First-principles data

crystal & system & functional & remark & longitudinal spring constant between phosphorus and its nearest oxygen atom among the neighbors of its relaxed and initial positions [eV/Å²] & spring constant for stretching between phosphorus and each of the 2nd through 3rd closest oxygen atoms adjacent to it or to its initial position [eV/Å²] & longitudinal spring constant between phosphorus and its nearest indium atom among the neighbors of its relaxed and initial positions [eV/Å²] & P–In stretching force constant for the 2nd nearest In atom among the neighbors of P and of its initial site [eV/Å²] & k_stretch(P–In) for the 3rd closest In to P among those adjacent to it or to its initial site [eV/Å²] & radial force constant for the 4th shortest P–In contact (counting In atoms neighbouring P or its unrelaxed site) [eV/Å²] \\
\hline
cubic indium(III) oxide & P_O defect, net charge +5, off-centre P in the optimised geometry, akin to an interstitial with an adjacent vacancy & r²SCAN & rough, as an atom is too loosely held to be harmonic & 28.4 & 24.8 & 7.1 & 3.6 & 3.6 & 0.8 \\